Calculated properties

With DFT-r2SCAN, we obtain for Br bound to the Al vacancy in rhodium aluminide in Pm-3m, cubic (Br next to 8 Rh and 6 Al) a lowest of the three local vibrational mode energies of Br (host atoms fixed) of 17 meV, an intermediate ħω of the three localized Br modes in a rigid host lattice of 17 meV and a highest vibrational mode energy ħω of Br (host atoms fixed) of 17 meV.